DFT results

With transition-state theory on HSE06-D3(BJ)//r²SCAN+rVV10, we obtain for the reaction [C5H7O2]* + Mo(NtBu)2(NMe2)2 → NMe2* + [C5H7O2]Mo(NtBu)2(NMe2) (Mo(NtBu)2(NMe2)2 = bis(tert-butylimido)bis(dimethylamido)molybdenum) at a full inhibitor layer of acetylacetone (enol) (bound by Hacac + NH2* → C5H7O2* + NH3; 3.4 per nm²) on amorphous Si3N4 with 4.3 NH2 and 4.3 NH per nm² (1.16 nm² cell, gas at 10 Pa) (remark: not checked against measurements; crowded by its periodic images; from a constrained structure, not a true saddle; its edge-sharing tetrahedra may be unusually reactive; one patch of a glass that a learned potential made; the slab has a lower form; with estimated vibrations) an E$_a$(from adsorbed state, 250 °C) in the Arrhenius rate law of 5.91 eV and a log10 of the forward rate constant from the adsorbed state (s⁻¹) at 250 °C of -46.3.
Calculations on the reaction O-H* + HfCl4 → O-HfCl3* + HCl on α-cristobalite SiO2(101) with 4.9 single silanols per nm² (1.63 nm² cell, gas at 10 Pa) with transition-state theory on rev-vdW-DF2//r²SCAN+rVV10 (remark: this method missed its lab check on sticking probabilities; a higher saddle may lie on the way) yield an E$_a$(from adsorbed state, 250 °C) in the Arrhenius rate law of 0.19 eV, a log10 of the forward rate constant from the adsorbed state (s⁻¹) at 250 °C of 11.0, a log10 of the reverse rate constant in s⁻¹ at 250 °C of 12.1 and a log10 of the reactive sticking probability at 250 °C of 0.0.
Calculations on the reaction O-H* + MoCl5 → O-MoCl4* + HCl at a full inhibitor layer of 3-hexyne (bound by hexyne + H* → C6H11*; 2.5 per nm²) on amorphous HfO2 with 6.7 OH per nm² (1.19 nm² cell, gas at 10 Pa) with transition-state theory on HSE06-D3(BJ)//r²SCAN+rVV10 (remark: not checked against measurements; an unconfirmed saddle; one patch of a glass that a learned potential made; the adsorbed precursor is ionized, so this holds only at about one per cell; with estimated vibrations) yield an E$_a$(from adsorbed state, 400 °C) in the Arrhenius rate law of 0.90 eV and a log10 of the forward rate constant from the adsorbed state (s⁻¹) at 400 °C of 5.1.
With transition-state theory on r²SCAN+rVV10, we obtain for the reaction MoO2Br2 → MoO2Br* + Br* at a full inhibitor layer of acetylacetone (enol) (bound by Hacac → C5H7O2* + ½ H2; 3.4 per nm²) on clean (100) surface of TiN (10 Pa gas pressure, 1.78 nm² cell) (remark: not checked against measurements; from a constrained structure, not a true saddle; its electronic state is in doubt; the adsorbed precursor is ionized, so this holds only at about one per cell; with estimated vibrations) an E$_a$(from adsorbed state, 400 °C) in the Arrhenius rate law of 0.88 eV, a lg(A/s⁻¹) for the forward reaction of the adsorbed reactant, T = 400 °C of 11.1, a log10 of the forward rate constant from the adsorbed state (s⁻¹) at 400 °C of 4.5 and a log10 of the forward rate per site in s⁻¹ at 400 °C, ignoring the reverse reaction of -0.8.
Calculations on the reaction AlEt3 → AlEt2* + Et* (AlEt3 = triethylaluminium) at a full inhibitor layer of (dimethylamino)trimethylsilane (bound by SiMe3(NMe2) → SiC5H14N* + ½ H2; 2.0 per nm²), less one molecule per cell, on clean W(110) (10 Pa gas pressure, 1.48 nm² cell) with transition-state theory on rev-vdW-DF2//r²SCAN+rVV10 (remark: not checked against measurements; with estimated vibrations) yield an E$_a$(from adsorbed state, 250 °C) in the Arrhenius rate law of 0.28 eV, a log10 of the forward rate constant from the adsorbed state (s⁻¹) at 250 °C of 10.3, a log10 of the reverse rate constant in s⁻¹ at 250 °C of 10.2 and a log10 of the forward rate per site in s⁻¹ at 250 °C, ignoring the reverse reaction of 4.3.
With transition-state theory on optB88-vdW//r²SCAN+rVV10, we obtain for the reaction [C4H9O3P]H* + MoCl5 → [C4H9O3P]MoCl4* + HCl at a full inhibitor layer of butylphosphonic acid (bound by BuPO3H2 + OH* → PC4H10O3* + H2O; 5.4 per nm²) on a-Al$_2$O$_3$ (7.2 OH/nm²) (10 Pa gas pressure, 1.11 nm² cell) (remark: not checked against measurements; from a constrained structure, not a true saddle; one patch of a glass that a learned potential made; the reference layer relaxed to a lower form; the slab has a lower form; the true top may be higher; with estimated vibrations) an E$_a$(from adsorbed state, 400 °C) in the Arrhenius rate law of 1.55 eV, a log10 of the forward rate constant from the adsorbed state (s⁻¹) at 400 °C of -1.2 and a log10 of the reactive sticking probability at 400 °C of -13.7.
Calculations on the reaction Hf(NMe2)4 → C8H23HfN4* + H* (by C-H scission; Hf(NMe2)4 = tetrakis(dimethylamido)hafnium) at a full inhibitor layer of butanoic acid (bound by nPrCOOH → C4H7O2* + ½ H2; 6.3 per nm²) on clean Ru(0001) (10 Pa gas pressure, 1.57 nm² cell) with transition-state theory on optB88-vdW//r²SCAN+rVV10 (remark: not checked against measurements; from a constrained structure, not a true saddle; the inhibitors move aside, over an unknown barrier; with estimated vibrations) yield an E$_a$(from adsorbed state, 250 °C) in the Arrhenius rate law of 7.46 eV, a log10 of the forward rate constant from the adsorbed state (s⁻¹) at 250 °C of -63.2 and a log10 of the reactive sticking probability at 250 °C of -76.1.